Simulation summary

Q: What does HISS give for S substituting for O near the interface of amorphous HfO2 on single-layer MoS2 (a-HfO2 side, 1.2 Å from interface 1, site with 3 Hf nearest neighbors) (remark: one site in one model; shallow levels aren't counted; includes a wider rearrangement of the stack; a more oxidized form may be more stable; a charge that is stable in HSE06 wasn't tried in r2SCAN)?
A: The stable charge with the Fermi level at the VBM of monolayer MoS2 is 6 e and the stable charge with the Fermi level at the CBM of monolayer MoS2 is 0.00 e.